Calculated properties

DFT (r2SCAN) run on AgCPt (No. 147) finished: formation energy = 0.0 eV/atom
DFT (r2SCAN) run on Fe3Ni (No. 123) finished: bulk modulus = 186 GPa
DFT (r2SCAN) run on As2Ge4Li3Mn (No. 59) finished: net magnetic moment = 0.0 μB/atom
DFT (r2SCAN) run on Ti2VCo3H5 (P4/nmm) finished: shear modulus = 74 GPa, Young's modulus = 195 GPa